## PtN2 (Pa-3), +0.5% uniaxial strain along [001]
HSE06 results
electron effective mass m*: 0.64 m₀

## Co2Ti3Al3 (Pmmm), on the lattice of Co2Cu3Al3
r²SCAN results
electronic DOS in a window of about ±0.2 eV centered on the Fermi energy: 0.482 states/eV per atom